* Pca2₁ ZrO<sub>2</sub> with 6.25% Gd on cation sites, compensated by vacancies on 1.56% of O sites, (001) film at -1% biaxial strain, one quasi-random Zr30Gd2O63 cell, uniform polarization reversal with oxygen crossing the cation planes, through Pbcm: DFT-r2SCAN (remark: the same calculation in r2SCAN+rVV10 missed its lab check; real films switch at far lower fields) intrinsic coercive field from the maximum slope of the switching path, forward 17.1 MV/cm, intrinsic coercive field from max. dE/dP along the path, backward switching 15.7 MV/cm
* N dopant at the O site of amorphous In-Ga-O with cation ratio In:Ga = 1:2, at an O site originally bonded to Ga at 1.89 Å, Ga at 2.10 Å, In at 2.21 Å, In at 2.24 Å, Fermi level at the conduction band minimum, against ½N2 and ½O2: DFT-HSE06 (remark: a learned potential made the glass; not checked against measurements, and a related check on crystals missed; one site in one model) defect formation energy, q = +1 5.15 eV, defect formation energy, q = -1 3.47 eV